First-principles data

| crystal | symmetry | method | result |
|---|---|---|---|
| WTa3Zn2Ba6O18 (112) surface | No. 139 | r²SCAN | E_surf 1.16 J/m² |
| Ba2Si3O8 | No. 14 | r²SCAN | shear modulus 32 GPa; modulus of elasticity 81 GPa |
| Ti9Hf2SbO24 | No. 3 | HSE06 | volume 10.7 A^3/atom |
| cesium calcium oxide CsCa3O | No. 99 | r²SCAN | volume 44.5 A^3/atom |